Computed values

Formula & Symmetry & System & Method & Result \\
\hline
CrTaTe4 & C2/m, no. 12 & - & r2SCAN+rVV10 & exfoliation energy 20.8 meV/Å²; energy cost per atom of exfoliating a layer 85 meV atom⁻¹; monolayer density of states at the Fermi level 0.10 per eV per atom; valence–conduction band overlap in the monolayer 0.25 eV; single-layer work function Φ 4.79 eV \\
BeSiAsP & I212121, no. 24 & arsenic-site carbon (CAs) & HSE & (0/−) level relative to the valence band maximum 0.07 eV; (0/−) level's depth below the conduction band minimum 1.46 eV \\
SrAgBi(0001) surface & P63/mmc, no. 194 & a half layer of Sr termination above AgBi & r2SCAN+rVV10 & outward displacement of the outermost Sr atoms relative to the slab centre -0.44 Å \\
Fe2CoGa(110) surface & F-43m, no. 216 & Fe2CoGa termination above Fe2CoGa & r²SCAN & surface formation energy 1.95 J m-2 \\
La2Ni3Ru(10-11) surface & R-3m, no. 166 & La termination above Ni2Ru & r²SCAN & WF 2.04 eV \\
Pu(HPO3)2 & P-3m1 & neutral H vacancy, H-rich & r2SCAN+rVV10 & formation energy of the unrelaxed defect 1.79 eV; total moment difference (final − initial) 1 μ_B \\
hexagonal rubidium magnesium trifluoride & P63/mmc, no. 194 & magnesium-site scandium (ScMg), site 2a: 0 0 0 & HSE & (+/0) level relative to the valence band maximum 7.45 eV; (+/0) level's depth below the conduction band minimum 1.85 eV \\
ordered Mg0.5Cd0.5Te & I-42d, no. 122 & cadmium-site vacancy (VCd), growth conditions most conducive to defect formation & r2SCAN+rVV10 with HSE06 band edges & E_f(q = -2, EF = E_VBM) 3.87 eV \\